DFT results

Compound & System & Method & Remark & Reverse-rate isotope ratio, H over D, at T = 125 °C & Reverse-rate isotope ratio, H over D, at T = 400 °C \\
\hline
a Si dangling bond (backed by three N) near the interface of Si3N4 on the polar faces of GaN & 5.1 Å into the amorphous Si3N4 from interface 2, the N face, (000-1), of GaN against Si3N4, total charge 0, reaction: Si• + HF → Si-F + H & r2SCAN + harmonic transition-state theory & one path at one site in one model; a higher saddle may be missing; more than one step, with one saddle converged; only H's modes are counted; no tunnelling; not checked against measurements & 1.3 & 1.4 \\
Si dangling bond (Si₂O back-bonds) near the interface of SiO$_2$ with Si$_{0.75}$Ge$_{0.25}$(001) strained to the Si lattice & 0.7 Å into the Si0.75Ge0.25 from interface 2, total charge +1, reaction: Si-H → bare Si + H in a nearby bond & r2SCAN + harmonic transition-state theory & one path at one site in one model; only H's modes are counted; no tunnelling; the same calculation in HSE06 missed its lab check & 1.7 & 1.5 \\
N DB with two Si back bonds near the Si$_3$N$_4$/(001) Si interface & 1.6 Å into the amorphous Si3N4 from interface 2, total charge +1, reaction: N-H → bare N + H in a nearby bond & r2SCAN + harmonic transition-state theory & one path at one site in one model; the atom ends bonded to another, not bare; a carrier stays in the bands, so the reacting atoms have another charge; only H's modes are counted, with one too many at the saddle; no tunnelling; not checked against measurements & 1.7 & 1.3 \\
non-defect O atom near the interface of a-InGaZnO$_4$ with an a-SiO$_2$ overlayer (interface model 2) & 3.4 Å into the amorphous InGaZnO4 from interface 2, total charge +1, reaction: O-H → H on another O, sought towards the channel's middle & r2SCAN + harmonic transition-state theory & one path at one site in one model; the products have a lower arrangement; only H's modes are counted; no tunnelling; not checked against measurements & 3.6 & 2.4 \\
Ge dangling bond, two Ge and one Si backbonds, near the SiO$_2$/Si$_{0.25}$Ge$_{0.75}$(001) interface with relaxed Si$_{0.25}$Ge$_{0.75}$ & 0.5 Å into the Si0.25Ge0.75 from interface 2, total charge +1, reaction: Ge-H + H in a bond of the channel → bare Ge + H2 & r2SCAN + harmonic transition-state theory & one path at one site in one model; only H's modes are counted; no tunnelling; the same calculation in HSE06 missed its lab check & 2.6 & 2.3 \\
near-interface trivalent silicon (two Si back bonds, one O back bond), HfO$_2$/SiO$_2$ bilayer on Si(001) & 0.5 Å into the Si from interface 4, the lower (001) face of Si against SiO2, total charge +1, reaction: Si-H → bare Si + H in a nearby bond & r2SCAN + harmonic transition-state theory & one path at one site in one model; only H's modes are counted; no tunnelling; the same calculation in HSE06 missed its lab check & 1.6 & 1.5 \\
O vacancy near the amorphous HfO$_2$/amorphous In$_3$GaZn$_2$O$_8$ interface & 5.1 Å into the amorphous HfO2 from interface 1, total charge +2, reaction: H in the O vacancy + H on a nearby anion → the vacancy + H2 & r2SCAN + harmonic transition-state theory & one path at one site in one model; only H's modes are counted; no tunnelling; not checked against measurements & 2.8 & 2.2 \\
Si₂Ge≡Si• centre near the HfO$_2$/SiO$_2$/Si$_{0.75}$Ge$_{0.25}$(001) interface, Si$_{0.75}$Ge$_{0.25}$ pseudomorphically strained to Si & 0.4 Å into the Si0.75Ge0.25 from interface 1, the upper (001) face of Si0.75Ge0.25 against SiO2, total charge +1, reaction: Si-H → bare Si + H in a nearby bond & r2SCAN + harmonic transition-state theory & one path at one site in one model; the products have a lower arrangement; only H's modes are counted; no tunnelling; the same calculation in HSE06 missed its lab check & 2.1 & 1.7 \\
O vacancy near the amorphous Al$_2$O$_3$/amorphous InGa$_3$Zn$_2$O$_8$ interface & 0.3 Å into the amorphous InGa3Zn2O8 from interface 1, total charge 0, reaction: the O vacancy + H2 → 2 H on its cations & r2SCAN + harmonic transition-state theory & one path at one site in one model; the products have a lower arrangement; only H's modes are counted; no tunnelling; not checked against measurements & 2.5 & 1.9 \\
C dangling bond (three Si back bonds) near the interface of SiO$_2$ with the polar faces of 4H-SiC & 0.8 Å into the 4H-SiC from interface 2, the C face, (000-1), of 4H-SiC against SiO2, total charge +1, reaction: among the atoms of C-H + H in a bond of the channel, a step that breaks C-H and Si-H and forms C-H and C-Si & r2SCAN + harmonic transition-state theory & one path at one site in one model; a more direct path may be much lower; the products have a lower arrangement; only H's modes are counted; no tunnelling; the same calculation in HSE06 missed its lab check & 2.5 & 1.9 \\
O vacancy near the amorphous Al$_2$O$_3$/amorphous InGaZnO$_4$ interface & 1.4 Å into the amorphous Al2O3 from interface 2, total charge +2, reaction: H in the O vacancy + H on a nearby anion → the vacancy + H2 & r2SCAN + harmonic transition-state theory & one path at one site in one model; the end differs between HSE06 and r2SCAN; only H's modes are counted, with one too many at the saddle; no tunnelling; not checked against measurements & 0.9 & 1.0 \\
an In dangling bond (backed by two P and one O) near the interface of HfO2 on In-terminated InP(001) & 0.9 Å into the InP from interface 2, the lower cation-terminated (001) face of InP against HfO2, total charge +1, reaction: In-H + H in a bond of the channel → bare In + H2 & r2SCAN + harmonic transition-state theory & one path at one site in one model; the bonds that change differ from those named; the products have a lower arrangement; only H's modes are counted; no tunnelling; not checked against measurements & 4.0 & 2.7 \\
defect-free O site near the all-amorphous interface of HfO$_2$ on InGa$_3$Zn$_2$O$_8$ & 0.1 Å into the amorphous HfO2 from interface 2, total charge +1, reaction: O-H → H on another O, sought towards the channel's middle & r2SCAN + harmonic transition-state theory & one path at one site in one model; only H's modes are counted; no tunnelling; not checked against measurements & 3.8 & 2.4 \\
O-vacancy defect near the Al$_2$O$_3$–In$_{0.5}$Ga$_{0.5}$As(001) (cation-terminated) interface & 0.1 Å into the In0.5Ga0.5As from interface 1, the upper cation-terminated (001) face of In0.5Ga0.5As against Al2O3, total charge 0, reaction: the O vacancy + H2 → 2 H on its cations & r2SCAN + harmonic transition-state theory & one path at one site in one model; an end point may not be fully relaxed; the path dips below its end; only H's modes are counted; no tunnelling; not checked against measurements & 2.1 & 1.7 \\
an As dangling bond (backed by two Ga and one Al) near the interface of Al2O3 on As-terminated GaAs(001) & 1.0 Å into the GaAs from interface 2, the lower As-terminated (001) face of GaAs against Al2O3, total charge 0, reaction: As-H → bare As + H in a nearby bond & r2SCAN + harmonic transition-state theory & one path at one site in one model; the bonds that change differ from those named; the products have a lower arrangement; only H's modes are counted; no tunnelling; not checked against measurements & 2.2 & 1.8 \\
a Ga dangling bond (backed by three N) near the interface of Al2O3 on Al0.25Ga0.75N(0001) & 0.9 Å into the Al0.25Ga0.75N from interface 1, the Ga face, (0001), of Al0.25Ga0.75N against Al2O3, total charge 0, reaction: Ga• + H2O → Ga-OH + H & r2SCAN + harmonic transition-state theory & one path at one site in one model; the released atom ends up bonded, not free; only H's modes are counted; no tunnelling; not checked against measurements & 1.2 & 1.3 \\
near-interface Si dangling bond with three Si back-bonds at HfO$_2$/Si(001) & 0.7 Å into the Si from interface 2, the lower (001) face of Si against HfO2, total charge 0, reaction: Si-H → bare Si + H in a nearby bond & r2SCAN + harmonic transition-state theory & one path at one site in one model; the products have a lower arrangement; only H's modes are counted; no tunnelling; the same calculation in HSE06 missed its lab check & 1.8 & 1.6 \\
normal Si-Si bond in the near-interface region of SiO$_2$ on (001)-oriented Si (model 3) & 1.6 Å into the Si from interface 1, total charge +1, reaction: Si-H-Si → Si-Si + H on a nearby anion & r2SCAN + harmonic transition-state theory & one path at one site in one model; the products have a lower arrangement; only H's modes are counted; no tunnelling; not checked against measurements & 4.9 & 2.7 \\
an O vacancy near the interface of amorphous Al2O3 on amorphous InGaZn4O7 & 2.2 Å into the amorphous InGaZn4O7 from interface 1, total charge +2, reaction: H in the O vacancy + H on a nearby anion → the vacancy + H2 & r2SCAN + harmonic transition-state theory & one path at one site in one model; only H's modes are counted; no tunnelling; not checked against measurements & 1.8 & 1.8 \\